A gain peak (mostly the Si-H stretch of SiH3 bonded to Si) in the infrared difference spectrum (after less before, reacting groups only, field normal to the surface, 20 cm-1 line width) of the step SiH4(g) → SiH3* + H* (at two bonded surface atoms (bare Si and bare Si)) on H/Si(110) (H-capped everywhere but the reacting site) (1.3 nm² per periodic cell) was studied in r2SCAN+rVV10 (remark: the product may have lower forms), where its harmonic vibrational wavenumber ν̃ equals 2192 cm⁻¹.